Calculated properties

polar orthorhombic hafnium dioxide (Pca2₁), La_Hf-V_O pair, charge 0, spin 1/2, on the O site with 3 Hf at a mean 2.10 Å, about C1 symmetry, nucleus: O with 3 Hf at 2.03 to 2.24 Å, 4.01 Å from the atom with the most spin; HSE06 (remark: the electron may be partly the host's own); principal component of A(¹⁷O) with the smallest absolute value -5.45 MHz; intermediate-magnitude principal value of the ¹⁷O hyperfine tensor -5.65 MHz; ¹⁷O principal hyperfine coupling constant (largest in magnitude) -11.4 MHz; core-polarization contribution to the ¹⁷O isotropic hyperfine coupling constant 1.23 MHz